Simulation summary

| crystal | space group | case | theory | remark | result |
|---|---|---|---|---|---|
| bare m-ZrO$_{2}$($\bar{1}$11) surface | - | Cl atom (bonded to Al, and to Zr of the surface; one of 2 alike) of intact adsorbed AlCl3, surface coverage 0.75 nm⁻² | r²SCAN ΔSCF on r²SCAN+rVV10 geometries | not checked against measurements; at best metastable, as a reacted form is lower | core-level Cl 2p3/2 binding-energy shift (relative to Cl bonded to Al in gaseous AlCl3) -2.08 eV; initial-state part of the Cl 2p3/2 shift (relative to Cl bonded to Al in gaseous AlCl3) -0.64 eV; final-state (screening) part of the Cl 2p3/2 shift (relative to Cl bonded to Al in gaseous AlCl3) -1.44 eV |
| amorphous Ga-Zn oxide (Ga:Zn = 1:1) | - | O atom (bonded to 2 Ga and 1 Zn; 3.02 Å from the defect) at an O vacancy with one H 2.2 Å away (charge -1; as H on metal; the missing O was bonded to 2 Ga and 2 Zn; the metals nearest to the vacant site are Ga at 1.4 Å, Ga at 1.6 Å, Zn at 2.1 Å, Zn at 2.6 Å and Zn at 2.7 Å) | LAK on r²SCAN geometries | such values missed their lab check; a learned potential made the glass; metals trap two of the electrons | quadrupole coupling C_Q of ¹⁷O 5.21 MHz |
| C2/m β-Ga$_{2}$O$_{3}$ as a free-standing (100) film of 6 cation layers | - | planes indexed in a 12.2 × 3.0 × 5.8 Å lattice, (2×1) surface mesh, loading of 5 H$_{2}$O/35 Å² on each face | one-shot HSE06 on r²SCAN+rVV10 orbitals and geometries | not checked against measurements; some molecules are loosely bound and turn easily; sensitive to the arrangement of H; the k-mesh can miss a band edge | electron affinity (from the bulk band edge, face with the higher vacuum level) 2.48 eV; electron affinity (from the bulk band edge, face with the lower vacuum level) 2.42 eV |
| dissociative step Si$_{2}$Cl$_{6}$* → 2 SiCl$_{3}$* on the Si-terminated Mo$_{3}$Si(110) slab precovered to 5.9 Br nm⁻² | - | simulation cell of 1.35 nm² in the surface plane | harmonic transition-state theory on RPBE//rev-vdW-DF2 | the layer rearranges into a higher form than its reference, and a lower one may exist; a lower path may have been missed; may be too fast, as any rise to the separated fragments isn't counted; further bonds break past the saddle | log10 of the reaction probability per collision from the gas (300 °C, if the layer doesn't block it) -42.1 |
| zincblende GaAs | - | substitutional Ta impurity at the Ga site, lowest-energy configuration for each charge state | DFT (r2SCAN) | - | transition level above valence band (+2/+1) 0.05 eV; pressure coefficient of the transition level's height above the valence band (+2/+1) -20 meV/GPa; pressure coefficient of the transition level's depth below the conduction band (+2/+1) 130 meV/GPa |
| amorphous InGaZnO_x (In/Ga/Zn molar ratio 1/3/2) | - | Zn atom (bonded to 3 O and 1 H; to 4 O without the defect; 1.80 Å from the defect) at an O vacancy holding two H (charge +2; as one H on metal and a hydroxyl; the missing O was bonded to 1 Ga and 3 Zn; nearest metals Zn at 1.8 Å, Zn at 1.9 Å, Ga at 2.2 Å, Zn at 2.9 Å and Ga at 3.3 Å) | HSE06 on r²SCAN geometries | such values missed their lab check; a learned potential made the glass | quadrupole coupling C_Q of ⁶⁷Zn 13.0 MHz |
| reaction of aqueous H$_{3}$PO$_{4}$ with the B(NH$_{2}$)(OH)–NHB(NH$_{2}$)$_{2}$ cluster (BN model) breaking the B–N bond | - | 3 added explicit waters, c(etchant) = 1 mol/L, along the associative path | ωB97M-V/C-PCM//B3LYP-D4 | this method missed its lab check | Gibbs energy of the product complex relative to the separated reactants (25 °C) -53.8 kJ/mol |
| amorphous Ga-Zn-O with Ga:Zn = 5:1 | - | Zn atom (bonded to 4 O; 2.81 Å from the defect) at an O vacancy (charge 0; the missing O was bonded to 3 Ga; nearest metals Ga at 1.6 Å, Ga at 1.7 Å, Ga at 2.1 Å, Zn at 2.8 Å and Ga at 3.0 Å) | DFT (r2SCAN) | not checked against measurements; a learned potential made the glass; with the core hole its sign may differ | initial-state Zn 1s binding-energy shift (relative to its element's mean in the defect-free film) 0.22 eV; initial-state Zn 1s binding-energy shift (relative to the same atom without the defect) 0.15 eV |
| C | Fd-3m | S on C's site next to interstitial C, in its lowest form at each charge | DFT (r2SCAN) | one charge would lose its carrier to a band | transition level above valence band (+2/+1) -0.01 eV; pressure coefficient of the transition level's height above the valence band (+2/+1) 0 meV/GPa; pressure coefficient of the transition level's depth below the conduction band (+2/+1) 5 meV/GPa |
| F_O defect in melt-quenched amorphous InGaZnO$_{4}$ (quench rate: 270 K/ps) | - | Fermi level at the conduction-band minimum, relative to ½F$_{2}$ and ½O$_{2}$ | DD-PBE0 | a learned potential made the glass; not checked against measurements; some of its traps are shallow in r2SCAN, and may ionise in a larger cell | standard deviation over sites of the formation energy (charge -1) 0.51 eV |
| Be atom dissolved interstitially in amorphous Ni$_{60}$Nb$_{40}$ | - | relaxed from the largest voids, site-averaged | PBEsol on r²SCAN geometries | not checked against measurements; a learned potential made the glass; other atoms move most in some hops | solution energy at the easiest hop's saddle (against bulk Be) 0.79 eV |
| an extra N atom in amorphous Ru80P20 | - | in one cell, at the most stable site, with nearby atoms Ru 1.94, Ru 1.95, Ru 1.97, Ru 2.05, Ru 2.17 Å away, without zero-point energy | PBEsol on rescaled r²SCAN geometries | not checked against measurements; a learned potential made the glass | solution energy at the most stable site (per atom, from N2 gas) 0.32 eV |
| NiAl | Pm-3m | adsorbed atomic F on the (110) surface, unreconstructed, with the step along [1-11], on the vicinal (5 4 -1) surface with terraces 10.5 Å wide, one F per 9.9 Å of step, with F in the terrace's middle, bonded to 1 Al of the terrace | r²SCAN+rVV10 on rescaled PBEsol geometries | not checked against measurements | energy relative to its best terrace site 0.08 eV |
| hexafluorobutadiene adsorbed on bare MgO(100) | - | coverage 0.71 per nm², reacted: split into C4F5 (on Mg and O) and F (on Mg), 1 C-F bond opened | HSE06-D3//r²SCAN+rVV10 | not checked against measurements; other products may be lower | reactive adsorption energy from the gas (negative if exothermic) -2.85 eV |
| nitrided SiO$_{2}$/4H-SiC (polar faces) | - | O atom (bonded to 2 Si at 1.59 to 1.61 Å with an angle of 138°; 4.2 Å from the defect's centre; 3.0 Å into the amorphous SiO2 from the interface at the Si face (0001) of 4H-SiC) at interstitial H (charge +1; 1.4 Å into the amorphous SiO2 from the interface at the Si face (0001) of 4H-SiC) in a stack | r²SCAN ΔSCF on HSE06 geometries | atoms' shifts narrowly missed their lab check; one small model of the interface | core-level O 1s binding-energy shift (relative to the mean line inside the amorphous SiO2 without the defect) 0.14 eV |
| short-circuited metal-ferroelectric-metal capacitor of P4mm KNbO$_{3}$(001) with NbO$_{2}$-terminated SrNbO$_{3}$(001) as the metal | - | 17 cation planes thick, ending in KO, cubic perovskite SrNbO3 strained to fit the film, started as one domain, polarity named as it started | r²SCAN+rVV10 | not checked against measurements; the film split into two opposed domains, so its polarization and field are only means; sensitive to the k-mesh; carriers spilled into the film in r2SCAN+rVV10, so barriers and fields reflect a pinned band edge, not the interface; rough, as the potential in the film isn't linear | electric displacement field in the film's middle 8.5 μC/cm² |
| Cl-covered Nb(110) (3.3 Cl atoms per nm² on the terrace) | - | etch step *NbCl3 + *Cl → NbCl4(g) (the Nb is an adatom, and takes Cl from the terrace), lateral cell area of 1.23 nm² | r²SCAN+rVV10 | not checked against measurements; a higher saddle may lie on the way; the saddle may be that of another motion | activation barrier 0.50 eV; reverse barrier (from the adsorbed products) 0.31 eV |
| hydroxylated α-Al$_{2}$O$_{3}$(0001) (15.3 bridging OH/nm²) | - | band of the antisymmetric Si-C stretch of CH3 bonded to Si (mixed with the Al-O stretch of OH bonded to two Al; rock of CH3 bonded to Si; 2 modes per cell) at the reacting site before the step O-SiMe3* + AlMe3 → O-AlMe2* + SiMe4 (earlier: SiMe3(NMe2) binds at O-H and loses NMe2 as HNMe2), lateral cell size 1.4 nm² | DFT-PBEsol | not checked against measurements | infrared intensity (per cell, field normal to the surface) 32 km/mol |
| gas-phase abstraction Rh(EtCp)(CO)2 + O → Rh(cyclo[C(CH2CH2)CHCHCHCH])(CO)2 + OH | - | - | transition-state theory with Eckart tunneling on ωB97M-V//ωB97X-D3(BJ) | not checked against measurements; overstated, as the saddle lies below the reactants | log10 of the rate constant in cm³ molecule⁻¹ s⁻¹ (100 °C, high-pressure limit) -9.6; log10 of the rate constant in cm³ molecule⁻¹ s⁻¹ (200 °C, high-pressure limit) -10.1; log10 of the rate constant in cm³ molecule⁻¹ s⁻¹ (300 °C, high-pressure limit) -10.5; log10 of the rate constant in cm³ molecule⁻¹ s⁻¹ (400 °C, high-pressure limit) -10.7 |
| bare Al(111) | - | ordered monolayer of the carboxylic acid C8H8O2 (R-COOH → RCOO* + ½ H2, R = benzyl), 3.63 molecules per nm², 1 per cell | rev-vdW-DF2 | this kind of calculation missed its lab check; such changes were mostly too negative; a thicker slab binds a little more weakly | change in work function on coating -1.29 eV |
| wurtzite GaN | P6$_{3}$mc | Sc-Sc pair (Sc$_{\mathrm{Ga}}$–Sc$_{\mathrm{Ga}}$), charge 0, atom: N with 4 Ga at 1.96 to 1.98 Å, 3.1 Å from the defect | DFT (r2SCAN) | - | Bader charge of N (ground state) -1.63 e; change in the Bader charge of N (from the perfect crystal) -0.02 e |
| otherwise clean Si(001)-2×1 with a top layer of Ge | - | reaction SiHCl* → SiCl* + H* (decomposition of an adsorbed fragment; the group's H moves to a surface Ge atom that is two bonds from its site) bridging the two atoms of one dimer (Ge and Ge), periodic cell with a 2.36 nm² cross section | r²SCAN+rVV10 | - | H-Ge distance at the transition state (a bond that the reaction forms) 1.73 Å; Si-H distance at the transition state (a bond that the reaction breaks) 2.06 Å; lower bound on the transition state's imaginary frequency 699 cm-1 |
| reaction Sc(acac)2* → Sc(CH3C(O)CHC(CH2)O)(acac)* + H* on Sc/Si-terminated ScSi(010) (axes c < a < b) | - | acac: acetylacetonate | harmonic transition-state theory on r²SCAN+rVV10//rev-vdW-DF2 | the same calculation in rev-vdW-DF2 missed its lab check on barriers | log10 of the forward rate constant in s⁻¹ (200 °C) 5.1; log10 of the forward rate constant in s⁻¹ (300 °C) 6.5; log10 of the forward rate constant in s⁻¹ (400 °C) 7.5; log10 of the backward rate constant in s⁻¹ (300 °C, per site at unit coverages) 1.5 |
| hydroxylated ($\bar{1}$11)-oriented monoclinic HfO$_{2}$ surface with 2.3 × 10¹⁴ terminal and 2.3 × 10¹⁴ bridging OH per cm² | - | band of the bend of OH bonded to two Hf (the 4th highest in wavenumber of 6 such; one mode per cell) at the reacting site after the step O-H* + TaCl5 → O-TaCl4* + HCl, lateral cell size 1.3 nm² | DFT-PBEsol | not checked against measurements; the product may have lower forms; rough, from few k-points | infrared intensity (per cell, summed over both in-plane directions) 140 km/mol |
| aqueous-phase reaction of HF, aided by H$_{3}$O⁺, with the silicon nitride model compound Si(NHSiH$_{3}$)$_{2}$(NH$_{2}$)-NH$_{2}$ to break the Si–N bond | - | 3 more waters included explicitly, 1 mol dm⁻³ etchant with its components already associated, proceeds associatively | ωB97M-V/SMD//B3LYP-D4 | this method missed its lab check; the change with temperature is unreliable; rough, as its top isn't a saddle; ωB97M-V's Si-N barriers are far below those from measured etch rates | log10 of the Eyring rate per bond in s⁻¹ (80 °C, 1 mol/L of preassociated etchant) 8.0 |
| amorphous In-Ga-Zn oxide (In:Ga:Zn = 1:4:1) | - | Ga atom (bonded to 4 O at 1.84 to 1.88 Å), defect-free, quenched sample 6 | LAK on r²SCAN geometries | such values missed their lab check; a learned potential made the glass | quadrupole coupling C_Q of ⁷¹Ga -8.9 MHz |
| (111)-oriented bixbyite Y$_{2}$O$_{3}$ with a bare surface | - | surface Y atom (bonded to 5 O, and to Cl of the adsorbate; 0.9 Å below the adsorbate-free surface's top heavy atom; one of 3 alike) beside reacted SiMe3Cl (split into C3H9Si (on O and Y) and Cl (on Y)), surface coverage 0.52 nm⁻² | r²SCAN on r²SCAN+rVV10 geometries | other products may be lower | Bader charge of Y (ground state) 2.21 e; Bader charge of Y (with the core hole, counting its charge) 2.52 e; range of the initial-state Y 3d5/2 shifts over the like atoms (highest less lowest) 0.30 eV |
| a free-standing (001) film of 3 cation layers cut from α-PbO2-type (Pbcn) SnO2 | - | indexed on a 4.7 × 5.7 × 5.2 Å cell, bare | r²SCAN on r²SCAN+rVV10 geometries | not checked against measurements | surface energy (mean of both faces) 1.71 J/m2; energy relative to the bulk rutile (P42/mnm) phase 1015.3 meV per cation; energy of the crystal that it was cut from relative to the bulk rutile (P42/mnm) phase 50.4 meV per cation; magnitude of the difference between its faces' vacuum levels 0.00 eV |
| gas-phase ion-pair formation e⁻ + VH(NHMe)3 → VH(NHMe)2⁻ + NHMe⁺ (rearranged) + e⁻ | - | - | ωB97M-V//ωB97X-D3(BJ) | not checked against measurements; unsure, as CCSD(T) disagrees | thermochemical threshold energy at 0 K 8.22 eV |
| diffusion of the pair of substitutional S and a vacancy on Si sites along the (211) twin boundary in C11b WSi2 | - | - | RPBE | not checked against measurements | segregation energy from the same defect in bulk WSi2 (negative if bound) -1.25 eV |
| amorphous InGaZnO_x (In/Ga/Zn molar ratio 1/1/2) | - | O atom (neighbours Zn at 1.85 Å (which has 3 O), Zn at 2.02 Å (4 O), Zn at 2.02 Å (4 O), In at 2.14 Å (5 O)), sample from quench run 7, no defects, structurally rearranged to lower energy, line broadening of 1 eV, absolute energy scale set by the measured peak of ZnO | r²SCAN with half a core hole | not checked against measurements; a learned potential made the glass | peak cross-section of the O K-edge absorption (1st of 3 peaks) 0.96 Mb; peak cross-section of the O K-edge absorption (2nd of 3 peaks) 1.11 Mb; peak cross-section of the O K-edge absorption (3rd of 3 peaks) 0.62 Mb |
| scandium and hydrogen co-doped monoclinic HfO$_{2}$ (P21/c) with cation-site and anion-site dopant fractions of 6.25% and 3.12% respectively | - | zero stress, one Hf$_{30}$Sc$_{2}$O$_{62}$H$_{2}$ special quasirandom structure (SQS) | HSE06 on r²SCAN+rVV10 geometries | not checked against measurements | highest filled level relative to the polar Pca21 phase's (aligned at the anions) -0.03 eV; lowest empty level relative to the polar Pca21 phase's (aligned at the anions) -0.16 eV |